First-principles data

formula; space group; theory; remark; result
Rb4IrS4; C2/m; PBEsol; not the ground state; "density 3.934 g/cm³; mean distance to the nearest neighbour 2.734 Å; lattice constant a 10.45 Å; lattice constant b 7.644 Å; lattice constant c 7.112 Å; β of the conventional cell 100.2 °"
rhenium gallium carbide Re₂GaC; #187; r2SCAN; -; "density 15.25 g/cm³; mean distance to the nearest neighbour 2.292 Å; lattice constant a 2.843 Å; lattice constant c 7.068 Å; shortest distance from Re to another atom 2.159 Å"